First-principles data

According to r2SCAN meta-GGA, orthorhombic HfPdGe in #62 has a density of 11.81 g/cm³, a mean distance to the nearest neighbour of 2.601 Å, a lattice constant a of 6.649 Å, a lattice constant b of 3.933 Å, a lattice constant c of 7.693 Å and a mean distance from Hf to its 15 nearest neighbours of 3.085 Å. According to r2SCAN meta-GGA, orthorhombic TaMnNi<sub>3</sub>Rh<sub>3</sub> in #38 has a density of 11.47 g/cm³, a mean distance to the nearest neighbour of 2.590 Å, a lattice constant a of 3.782 Å, a lattice constant b of 7.498 Å, a lattice constant c of 7.358 Å and a mean distance from Rh to its 12 nearest neighbours of 2.648 Å. According to r2SCAN+rVV10, rhombohedral SnGe<sub>3</sub>PbC<sub>5</sub> in #160 has a density of 7.244 g/cm³, a mean distance to the nearest neighbour of 2.029 Å, a lattice constant a of 2.907 Å, a lattice constant c of 56.76 Å, a mean distance from C to its nearest neighbour of 1.652 Å and a mean distance from Pb to its nearest neighbour of 2.434 Å. At the r2SCAN meta-GGA level, tetragonal Sc<sub>2</sub>Hf<sub>3</sub>ZrZn<sub>6</sub> in #107 shows a density of 8.528 g/cm³, a mean distance to the nearest neighbour of 2.846 Å, a lattice constant a of 4.657 Å, a lattice constant c of 19.91 Å, a mean distance from Zr to its 8 nearest neighbours of 2.870 Å and a mean distance from Hf to its 8 nearest neighbours of 2.855 Å.